Simulation summary

r2SCAN+rVV10 gives MoCl5 adsorbed on AlN(0001), with NH2 on three in four of the top Al atoms and NH3 on the rest (coverage 1.00 per nm², reacted: split into MoNH2Cl4 (with NH2 from the surface, unbound) and Cl (on Al), 1 Mo-Cl bond opened) (remark: not checked against measurements; the slab has an unscreened polarization field; other products may be lower) a ΔE_ads, reactive, from the gas phase (exothermic < 0) of -1.63 eV. r2SCAN+rVV10 predicts that atomic O adsorbed on hydroxylated β-Ga2O3(010), with 5.8 terminal OH and 5.8 bridging OH per nm² (coverage 0.73 per nm², reacted: O2H (with OH from the surface, on Ga)) (remark: not checked against measurements; other products may be lower) has a ΔE_ads, reactive, from the gas phase (exothermic < 0) of -1.93 eV.